α-cristobalite SiO2(101) slab terminated by single silanols at a coverage of 4.9 nm⁻², reaction O-[C3H9Si]* + MoO2Cl2 → O-MoOCl2(O[C3H9Si])* at a full inhibitor layer of (dimethylamino)trimethylsilane (bound by SiMe3(NMe2) + H* → SiC3H9* + C2H7N; 2.5 per nm²), less one molecule per cell,, cell footprint 1.63 nm², gas pressure set to 10 Pa; transition-state theory on r2SCAN+rVV10 (remark: not checked against measurements; with estimated vibrations); log10 of the frequency factor for reaction of the adsorbed molecule in s⁻¹ at 400 °C 13.2; log k (base 10, k in s⁻¹) for the surface reaction from the adsorbed state at 400 °C -2.9
IGZO (#10), gold incorporated on the gallium sublattice, cation-ordered supercell, global-minimum configuration found per charge state; hybrid DFT (HSE06) (remark: not checked against measurements); defect relaxation volume in charge state +1 at EF = E_VBM 9.6 Å3; defect relaxation volume in charge state +1 at EF = E_CBM 13.3 Å3
clean (0001) surface of ruthenium, reaction Ti(NMe2)4 → Ti(NMe2)3* + NMe2* (Ti(NMe2)4 = tetrakis(dimethylamido)titanium) at a full inhibitor layer of (dimethylamino)trimethylsilane (bound by SiMe3(NMe2) → SiC5H14N* + ½ H2; 1.9 per nm²), cell footprint 1.57 nm²; r2SCAN+rVV10 (remark: not checked against measurements; the inhibitors move aside, over an unknown barrier); energy change of reaction from isolated reactants to adsorbed products -0.30 eV
monoclinic HfO2(-111) hydroxylated to 2.3 bridged and 2.3 terminal OH groups/nm², adsorbed product of the step O-H* + WF6 → O-WF5* + HF, adsorbed at a surface density of 0.76 × 10¹⁴ per cm²; r2SCAN on r2SCAN+rVV10 geometries (remark: the product may have lower forms); adsorbate-induced vacuum level shift relative to the adsorbate-free surface 0.83 eV